ordered Hg0.5Zn0.5S (P3m1, trigonal); DFT (LDA); hole conductivity effective mass (directional harmonic mean): 0.181 m_e
ordered Mg0.5Zn0.5O (Pmn2_1, orthorhombic), neutral Mg vacancy (V_Mg), in-plane biaxial strain of +0.8%, (001) orientation (parent hexagonal {0001}), 32-atom simulation cell, elemental phases as reference; DFT-PBEsol (remark: doubtful: it includes the strain energy of another functional's geometry); E_form: 8.3 eV
LiMg2Mn3O8 (R3m); WC; net magnetization: 0.6 μ_B/atom
ordered In0.75Ga0.25Se0.75S0.25 (P3m1, trigonal), neutral S-on-Se antisite (S_Se) (site 3 of 3), supercell size: 32 atoms; HSE06@PBE; calculated widest gap in the density of states around EF: 1.159 eV; calculated energy separation between the highest filled and lowest empty states: 1.159 eV
ordered Hf0.5Zr0.5O2 (P-4m2, tetragonal), F incorporated on the O sublattice (F_O) (next to 2 Zr), 6.25% F-doped; DFT-PBE; maximum local spin moment: 0.165 μ_B
ZrNb2CN2 (C2/m), Hf substituting for Zr, 1 in 5; MS2; DOS within ~0.4 eV of EF: 0.363 states/eV per atom
MgCd3S2Se2 (Cm); DFT-PBEsol; hole conductivity effective mass (directional harmonic mean): 0.314 m_e; G_VRH: 16.26 GPa; Young's modulus E in the Hill approximation: 44.44 GPa
BaAg2As2 (barium silver arsenide) (I4/mmm, tetragonal); DFT-PBE; DOS within ~0.2 eV of EF: 0.379 states/eV per atom